{"compound": "LaSBr (lanthanum sulfide bromide)", "space_group": "Pnma", "method": "DFT (r2SCAN)", "remark": "without LO-TO splitting", "highest phonon wavenumber at q = 0 (without LO–TO splitting) [cm^-1]": 273}
{"compound": "rutile niobium dioxide", "method": "DFT (r2SCAN)", "magnetic moment [μB per atom]": 0.00}
{"compound": "Zr2TcCd", "space_group": "P4/mmm", "method": "DFT (r2SCAN)", "relative width of the superconducting gap distribution on the Fermi surface (r2SCAN functional) [%]": 51, "ξ0 (clean limit, r2SCAN) [nm]": 56, "λL (clean limit, r2SCAN) [nm]": 64, "λ⟨ω²⟩ [meV²]": 236, "logarithmic moment ω_log of the Eliashberg spectral function at the r2SCAN level [meV]": 15.2}
{"compound": "Sr3Al2Ge2", "space_group": "Immm", "method": "DFT (r2SCAN)", "Fermi velocity [10⁵ m/s]": 4.63}
{"compound": "barium monoferrite (BaFe2S4)", "space_group": "I4/m", "method": "DFT (r2SCAN)", "volume [A^3/atom]": 23.0}
{"compound": "BaS2O3", "space_group": "Pnma", "method": "hybrid DFT (HSE06)", "calculated band gap [eV]": 4.98}
{"compound": "K2PoF6", "space_group": "P-31m", "method": "hybrid DFT (HSE06)", "calculated min. direct gap [eV]": 6.37}
{"compound": "CsBrCl2 (cesium dichlorobromide)", "space_group": "R-3m", "method": "r2SCAN+rVV10", "mean refractive index change per unit pressure [10⁻³ per GPa]": 47.98, "largest stress-optical coefficient [per TPa]": 48.2, "maximum acousto-optic figure of merit M2 for longitudinal waves [10⁻¹⁵ s³/kg]": 97.62, "max. Brillouin FOM (n⁷p²/ρv) [10⁻⁹ m² s/kg]": 1101.5}